DFT results

- stack of HfO2/SiO2 on Si0.5Ge0.5(001) strained to Si, interface 1, the upper (001) face of Si0.5Ge0.5 against SiO2: TASK (remark: one small model of the interface; the alloy is an ordered stand-in; the same calculation in HSE06 missed its lab check) height of the Si₀.₅Ge₀.₅ valence band maximum above that of amorphous SiO₂ 4.25 eV, CBO, CBM of a-SiO₂ minus CBM of Si₀.₅Ge₀.₅ 3.52 eV
- monolayer ZrSe2 on a polar monolayer of α-In2Se3-type In2S3, 1×1 on 1×1 cells, the polar layer strained to fit, the polar layer's dipole towards ZrSe2, which lies on its fourfold side: optB86b-vdW (remark: not checked against measurements) E_v(ZrSe₂) − E_v(polar layer) -0.209 eV, vacuum-aligned VBM of ZrSe₂ (vacuum taken below the polar layer) -7.179 eV, conduction band minimum of ZrSe₂ relative to the vacuum level below the polar layer -6.784 eV